DFT results

crystal	space group	method	optical absorption per unit volume of a small spherical particle in water between 400 and 700 nm [μm²/μm³]	optical absorption per unit volume of a small spherical particle in water between 700 and 1350 nm [μm²/μm³]
SnBa$_2$As$_2$	#127	r2SCAN+rVV10	13	10
RuNi$_8$S$_8$	#225	r²SCAN	19	6.5